{"formula": "cubic Sc2O3", "case": "Ti in an interstitial position, each chemical potential set to the energy per atom of the pure element", "xc": "r²SCAN with HSE06 band edges", "remark": "a lower state may be missing; an unsure finite-size correction; not checked against measurements", "formation energy (EF = Eg/2) [eV]": 0.34, "lowest-formation-energy charge state at midgap [e]": 3}
{"formula": "ordered Ga0.125Al0.875N", "sg": "Cm", "case": "vanadium substituting for Ga, ordered alloy, chemical potentials referenced to the elemental phases", "xc": "rev-vdW-DF2 with HSE06 band edges", "remark": "not checked against measurements", "formation energy (EF = Eg/2) [eV]": 0.45, "lowest-formation-energy charge state at midgap [e]": 1}
{"formula": "B-Ta2O5", "sg": "C2/c", "case": "B on O's site, on the 8f site with 2 Ta neighbours at a mean 1.92 Å, with the pure elements as reservoirs", "xc": "r²SCAN with HSE06 band edges", "remark": "an unsure finite-size correction; not checked against measurements", "formation energy (EF = Eg/2) [eV]": 0.51, "lowest-formation-energy charge state at midgap [e]": 5}
{"formula": "ordered Mg0.125Zn0.875Se", "sg": "F-43m", "case": "Co substituting for Zn, ordered alloy, Wyckoff 4b, NN: 4 Se, d_avg = 2.47 Å, Δμi = 0 vs. pure elements", "xc": "HSE06", "remark": "a hybrid suits this metal reservoir poorly; not checked against measurements", "formation energy (EF = Eg/2) [eV]": 0.20, "lowest-formation-energy charge state at midgap [e]": 0.00, "E_form at the VBM (q = 0) [eV]": 0.20}
{"formula": "AlSb", "sg": "F-43m", "case": "Ca substituting for Al, each chemical potential set to the energy per atom of the pure element", "xc": "rev-vdW-DF2 with HSE06 band edges", "remark": "not checked against measurements", "formation energy (EF = Eg/2) [eV]": 0.13, "lowest-formation-energy charge state at midgap [e]": -1}
{"formula": "tetragonal TiPbO3", "sg": "P4mm", "case": "Be substituting for Ti, each chemical potential set to the energy per atom of the pure element", "xc": "rev-vdW-DF2 with HSE06 band edges", "remark": "not checked against measurements", "formation energy (EF = Eg/2) [eV]": 3.65, "lowest-formation-energy charge state at midgap [e]": -2}
{"formula": "luzonite Ga3AlAs4", "sg": "P-43m", "case": "interstitial Fe, an ordered alloy, with the pure elements as reservoirs", "xc": "rev-vdW-DF2 with HSE06 band edges", "remark": "a lower state may be missing; not checked against measurements", "formation energy (EF = Eg/2) [eV]": 2.54, "lowest-formation-energy charge state at midgap [e]": 1}
{"formula": "ordered Mg0.5Zn0.5Se", "sg": "P-4m2", "case": "In substituting for Mg, ordered alloy, chemical potentials referenced to the elemental phases", "xc": "rev-vdW-DF2 with HSE06 band edges", "remark": "not checked against measurements", "formation energy (EF = Eg/2) [eV]": 1.50, "lowest-formation-energy charge state at midgap [e]": 1}
{"formula": "bixbyite Dy2O3", "case": "K substituting for Dy, Wyckoff 8a site with 6 O neighbours, mean distance 2.28 Å, chemical potentials set to the elemental phases", "xc": "rev-vdW-DF2 with HSE06 band edges", "remark": "the guest's 4f shell is frozen; not checked against measurements", "formation energy (EF = Eg/2) [eV]": 6.40, "lowest-formation-energy charge state at midgap [e]": -2}
{"formula": "alpha-Ga2O3", "sg": "R-3c", "case": "Cd substituting for Ga, each chemical potential set to the energy per atom of the pure element", "xc": "r²SCAN with HSE06 band edges", "remark": "not checked against measurements", "formation energy (EF = Eg/2) [eV]": 3.65, "lowest-formation-energy charge state at midgap [e]": -1}
{"formula": "alpha-CaF2", "case": "Er substituting for Ca, each chemical potential set to the energy per atom of the pure element", "xc": "r²SCAN with HSE06 band edges", "remark": "the guest's 4f shell is frozen; not checked against measurements", "formation energy (EF = Eg/2) [eV]": -1.69, "lowest-formation-energy charge state at midgap [e]": 1}
{"formula": "ordered AlSb0.75As0.25", "sg": "P-43m", "case": "B substituting for As, ordered alloy, chemical potentials referenced to the elemental phases", "xc": "HSE06", "remark": "not checked against measurements", "formation energy (EF = Eg/2) [eV]": 3.04, "lowest-formation-energy charge state at midgap [e]": -2, "E_form at the VBM (q = -1) [eV]": 4.00, "E_form at the VBM (q = -2) [eV]": 4.46}